formula, space group, case, functional, remark, result
La5B2N4O2, P-1, "neutral O vacancy, 26-atom cell, from the pure elements", MACE-MPA-0 (machine-learned potential), -, formation enthalpy 6.3 eV
CaYAuAg, F-43m, -, MS-PBEl, -, D(E) averaged from about 0.4 eV below to about 0.4 eV above EF 0.640 states/eV per atom
AgFeS2, I-42d, -, PBEsol, -, computed energy gap between occupied and unoccupied states 0.000 eV
Ta5CN4, P-6m2, "point defect F_N (site 2 of 2), 1 in every 16 substituted", r2SCAN, -, unit-cell parameter a 2.960 Å; cell parameter along the c axis 14.49 Å; mean distance between the dopant and its 6 nearest neighbours 2.315 Å; per-atom volume change ΔV/V0 0.864 %
AuSn, Pnma, "(100)-oriented surface, 8.7 Å thick", TASK, doubtful, D(E) averaged from about 0.2 eV below to about 0.2 eV above EF 0.346 states/eV per atom
WCrFeAl, F-43m, "(110)-oriented surface, 8.3 Å thick", PBEsol+DMFT, -, largest lasting magnetic moment of any d shell in the paramagnetic regime 3.061 Bohr magnetons; maximum short-time (τ = 0) d-shell moment 3.411 Bohr magnetons
CeCoGe3, I4mm, "(100)-oriented surface, 8.5 Å thick", PBEsol, -, total magnetic moment per atom 0.0 μB per atom
Pt3B, P6322, "P substituting for B, 1 in 6", PBEsol, -, D(E) averaged from about 0.4 eV below to about 0.4 eV above EF 0.457 states/eV per atom
CaMgAu2, P4/mmm, "neutral point defect Mg_Ca, periodic cell with 32 atoms", r2SCAN, -, average outward relaxation of the first-neighbor shell around the defect -0.063 Å; maximum host-atom displacement 0.094 Å
monoclinic InVO4, C2/m, "point defect Ti_In (site 2 of 2), 1 in every 4 substituted", PBEsol, -, substitutional energy -3.3 eV
CaZnHf2N4, Cmcm, "Li substituting for Zn, 1 in 4", TM, -, computed maximum gap around the Fermi energy 0.775 eV; computed energy gap between occupied and unoccupied states 0.000 eV
Ca3FeN3, Cmcm, "(001)-oriented surface, 12.4 Å thick", PBEsol, -, total magnetic moment per atom 0.4 μB per atom
MgGaSnN3, Cc, "neutral point defect V_N (next to 2 Ga, 1 Mg and 1 Sn), supercell size: 36 atoms, reference: pure elements", r2SCAN+D3(BJ)-ATM+SOC, doubtful: it includes the strain energy of another functional's geometry, formation enthalpy 3.2 eV
ZrSiP2, P1, "point defect Te_P (next to 1 Si), 1 in every 14 substituted", r2SCAN, -, D(E) averaged from about 0.4 eV below to about 0.4 eV above EF 0.216 states/eV per atom
Y5GeTe4, -, "(001) film, about 9 Å thick", r2SCAN, -, work function φ 3.0 eV
Zr2Nb2CN3, R3m, "(11-20)-oriented surface, 7.9 Å thick", HSE06, doubtful: it includes the strain energy of another functional's geometry, surface energy per unit area 2.7 J/m^2
W4Ni9, R-3m, -, r2SCAN, -, mean atomic volume 12 A^3/atom
Ge2SnCl4F4, C2/m, -, rev-vdW-DF2, -, computed bandgap energy 2.1 eV
K4CdBr6, R-3c, -, r2SCAN, -, unit-cell parameter a 12.76 Å; cell parameter along the c axis 15.66 Å
SnGe11, C222, "neutral point defect V_Ge (site 4 of 5), periodic cell with 24 atoms", revTPSS, -, D(E) averaged from about 0.4 eV below to about 0.4 eV above EF 0.241 states/eV per atom
NbRhNi, Amm2, "(100)-oriented surface, 13.5 Å thick", r2SCAN+rVV10, -, D(E) averaged from about 0.2 eV below to about 0.2 eV above EF 0.657 states/eV per atom
Pb4Se3Te, Imm2, "(100)-oriented surface, 9.3 Å thick", PBEsol, -, electron affinity 3.9 eV
Hf3Co4Si4, Immm, "neutral point defect V_Co, supercell size: 33 atoms, reference: pure elements", PBEsol, -, formation enthalpy 2.1 eV
MgCd2SeTe2, P1, "I substituting for Se (next to 2 Cd and 2 Mg), 1 in 6", PBEsol, -, substitutional energy 1.1 eV
FeIr3Rh12, P4/mmm, -, HSE03, -, D(E) averaged from about 0.4 eV below to about 0.4 eV above EF 0.876 states/eV per atom; spin polarisation of the electronic states near the Fermi level 1.70 %; maximum local spin moment 3.735 Bohr magnetons
Fe3Pt2Ni, P4/mmm, "(110)-oriented surface, 3.7 Å thick", PET-OMat-S (machine-learned potential), -, surface energy per unit area 2.2 J/m^2
Ti2VSi2Ge, Cmmm, "neutral point defect v_Si, periodic cell with 36 atoms", LDA, -, D(E) averaged from about 0.4 eV below to about 0.4 eV above EF 0.740 states/eV per atom
AgSbS, Pnma, "(100) surface, 18.5 Å film", mBEEF, -, E_vac − E_VBM 5.0 eV
ScCo4Sn2Ge4, I-42m, "(100)-oriented surface, 9.7 Å thick", r2SCAN, -, computed bandgap energy 0.0 eV
Mg2CdHgSe4, Cm, "(010)-oriented surface, 6.4 Å thick", r2SCAN, -, electron affinity 3.8 eV
orthorhombic LaGaO3, Pnma, "point defect Cu_Ga, 1 in every 8 substituted", HSE06, -, unit-cell parameter a 5.504 Å; lattice parameter b 7.772 Å; cell parameter along the c axis 5.504 Å; mean distance between the dopant and its 6 nearest neighbours 1.984 Å; per-atom volume change ΔV/V0 -0.165 %
Fr2Zn2Te3, C2/m, -, PBEsol, without LO-TO splitting, highest Γ-point phonon frequency 183 cm^-1